DFT results

At the r2SCAN with independent particles and HSE06's gap level, AlGeTe3 in P-31m shows a variation of the optical absorption onset with polarisation of 0.02 eV, an ion-clamped dielectric constant within the independent-particle approximation (IPA) of 11.56, a theoretical maximum solar cell efficiency for a film 500 nm thick of 22.8 % and an α(589 nm) of 8.64 per μm.
According to r2SCAN+rVV10 with independent particles and HSE06's gap, chalcopyrite CuBSe2 (gap: HSE06, wavelength: 589, thickness: 500) has a variation of the optical absorption onset with polarisation of 0.04 eV, an α(589 nm) of 0.00 per μm, a theoretical maximum solar cell efficiency for a film 500 nm thick of 3.0 % and an ion-clamped dielectric constant within the independent-particle approximation (IPA) of 8.11.
According to r2SCAN+U with independent particles and HSE06's gap, BaSrFe4O8 in P-31m (gap: HSE06, wavelength: 589, thickness: 200) has a variation of the optical absorption onset with polarisation of 0.02 eV, an α(589 nm) of 0.00 per μm, a theoretical maximum solar cell efficiency for a film 200 nm thick of 0.0 %, an ion-clamped dielectric constant within the independent-particle approximation (IPA) of 3.82 and an Abbe number of 22.0.
According to r2SCAN with independent particles and HSE06's gap, CuInTeS in I212121 has a variation of the optical absorption onset with polarisation of 0.04 eV, an ion-clamped dielectric constant within the independent-particle approximation (IPA) of 8.84, a theoretical maximum solar cell efficiency for a film 500 nm thick of 30.3 % and an α(589 nm) of 7.44 per μm.
At the r2SCAN with independent particles and HSE06's gap level, Cu2MgSiTe3Se in Cm shows a variation of the optical absorption onset with polarisation of 0.06 eV, an ion-clamped dielectric constant within the independent-particle approximation (IPA) of 8.17, a theoretical maximum solar cell efficiency for a film 30 nm thick of 9.8 % and an α(589 nm) of 4.50 per μm.
According to r2SCAN with independent particles and HSE06's gap, Ag2BeSiTe4 in I-42m (gap: HSE06, wavelength: 589, thickness: 500) has a variation of the optical absorption onset with polarisation of 0.45 eV, an α(589 nm) of 6.04 per μm, a theoretical maximum solar cell efficiency for a film 500 nm thick of 23.8 % and an ion-clamped dielectric constant within the independent-particle approximation (IPA) of 8.76.
According to r2SCAN with independent particles and G0W0's gap, Cr2Ta2O11 in R-3m (gap: G0W0, wavelength: 193, thickness: 500) has a variation of the optical absorption onset with polarisation of 0.00 eV, an α(193 nm) of 96.55 per μm, a theoretical maximum solar cell efficiency for a film 500 nm thick of 0.4 %, an ion-clamped dielectric constant within the independent-particle approximation (IPA) of 4.51 and an Abbe number of 17.2.
According to r2SCAN+rVV10 with independent particles and HSE06's gap, Cu2HgSiTeS3 in Cm has a variation of the optical absorption onset with polarisation of 0.20 eV, an ion-clamped dielectric constant within the independent-particle approximation (IPA) of 8.44, a theoretical maximum solar cell efficiency for a film 500 nm thick of 29.7 % and an α(589 nm) of 7.57 per μm.
According to r2SCAN with independent particles and HSE06's gap, CuCdAlTe3 in Cc has a variation of the optical absorption onset with polarisation of 0.18 eV, an ion-clamped dielectric constant within the independent-particle approximation (IPA) of 7.76, a theoretical maximum solar cell efficiency for a film 500 nm thick of 23.9 % and an α(589 nm) of 2.87 per μm.
At the r2SCAN with independent particles and r2SCAN's gap level, α-Zn2SiO4 (gap: own, wavelength: 589, thickness: 500) shows a variation of the optical absorption onset with polarisation of 0.05 eV, an α(589 nm) of 0.00 per μm, a theoretical maximum solar cell efficiency for a film 500 nm thick of 0.2 %, an ion-clamped dielectric constant within the independent-particle approximation (IPA) of 3.00 and an Abbe number of 33.6.
According to r2SCAN with independent particles and HSE06's gap, GaAl2Sb3 in Cc (gap: HSE06, wavelength: 1550, thickness: 500) has a variation of the optical absorption onset with polarisation of 0.01 eV, an α(1550 nm) of 0.00 per μm, a theoretical maximum solar cell efficiency for a film 500 nm thick of 21.4 % and an ion-clamped dielectric constant within the independent-particle approximation (IPA) of 10.86.
According to r2SCAN with independent particles and HSE06's gap, ordered As2Te1.5S1.5 in Pmc21 has a variation of the optical absorption onset with polarisation of 0.35 eV, an ion-clamped dielectric constant within the independent-particle approximation (IPA) of 29.70, a theoretical maximum solar cell efficiency for a film 500 nm thick of 9.2 % and an α(589 nm) of 53.13 per μm.